Simulation summary

gaseous OsS2, name: osmium disulfide; ωB97X-D3(BJ); Hirshfeld charge on the Os atom: 0.19 e; Hirshfeld charge on each S atom: -0.09 e; Hirshfeld spin population on the Os atom: 1.52; Hirshfeld spin population on each S atom: 0.24
gaseous OsH4, name: osmium tetrahydride; ωB97X-D3(BJ); Hirshfeld charge on the Os atom: 0.21 e; Hirshfeld charge on each H atom: -0.05 e
gaseous OsO2, name: osmium dioxide; ωB97X-D3(BJ); Hirshfeld charge on the Os atom: 0.54 e; Hirshfeld charge on each O atom: -0.27 e; Hirshfeld spin population on the Os atom: 1.72; Hirshfeld spin population on each O atom: 0.14
gaseous OsMe3⁺, triplet, cation of: trimethylosmium; ωB97X-D3(BJ); Hirshfeld charge on the Os atom: 0.64 e; least positive Hirshfeld charge on one methyl ligand: 0.10 e; most positive Hirshfeld charge on one methyl ligand: 0.13 e; Hirshfeld spin population on the Os atom: 1.82; lowest Hirshfeld spin population on one methyl ligand: 0.02; highest Hirshfeld spin population on one methyl ligand: 0.07